Q: What does MEAM (force field) give for Pt (space group R-3m) (-1% biaxial strain in the (0001) plane)?
A: The energy relative to the unstrained cell is 3.507 meV/atom and the mean in-plane stress, positive in tension is -3.811 GPa.